First-principles data

formula  space group  case  theory  remark  near-Fermi-level density of states (DOS, window half-width ≈ 0.4 eV) [states/eV per atom]
Au2PTe3I2  Pm, No. 6  Se-for-Te substitution (SeTe) (site 3 of 3), under -1% of biaxial strain in the (001) plane (on the ordered crystal's own axes), 16.7% Se  revPBE  doubtful  0.387
orthorhombic platinum silicide  Pnma, No. 62  neutral Si vacancy defect (VSi), under -2% of biaxial strain in the (001) plane, 32-atom cell  DFT (PBEsol)  -  0.228